DFT results

low-density a-InGaZnO4 (ρ = 4.75 g/cm³), O atom (bonded to 2 In and 1 Ga; 2.82 Å from the defect) at an O vacancy (charge 0; the missing O was bonded to 2 Ga and 1 Zn; nearest metals Zn at 1.3 Å, Ga at 1.6 Å, Ga at 1.7 Å, Ga at 3.5 Å and In at 3.8 Å) by LAK on r²SCAN geometries (remark: such values missed their lab check; a learned potential made the glass; the sign means little, as η is near 1) -> C_Q(¹⁷O) 4.24 MHz
amorphous In-Ga-Zn oxide (In:Ga:Zn = 2:1:1), O atom (bonded to 3 In and 1 Zn; 2.83 Å from the defect) at an O vacancy (charge +2; the missing O was bonded to 4 In; nearest metals In at 2.1 Å, In at 2.2 Å, In at 2.6 Å, In at 2.9 Å and In at 3.5 Å) by LAK on r²SCAN geometries (remark: such values missed their lab check; a learned potential made the glass) -> C_Q(¹⁷O) 2.89 MHz
amorphous In-Ga-Zn-O (In:Ga:Zn = 3:1:2), O atom (bonded to 2 In and 2 Zn; 3.35 Å from the defect) at interstitial H (charge +1; as a hydroxyl; nearest metals Zn at 2.3 Å, Ga at 2.4 Å, Zn at 2.7 Å, In at 2.8 Å and Ga at 2.9 Å) by LAK on r²SCAN geometries (remark: such values missed their lab check; a learned potential made the glass) -> C_Q(¹⁷O) -2.49 MHz
amorphous In-Ga-Zn oxide (In:Ga:Zn = 2:3:1), O atom (bonded to 1 In and 2 Ga; 3.92 Å from the defect) at interstitial H (charge +1; as a hydroxyl; nearest metals Ga at 2.4 Å, Ga at 2.5 Å, Ga at 2.8 Å, Ga at 2.8 Å and In at 3.2 Å) by r²SCAN (remark: such values missed their lab check; a learned potential made the glass) -> C_Q(¹⁷O) 4.85 MHz, EFG asymmetry parameter η 0.83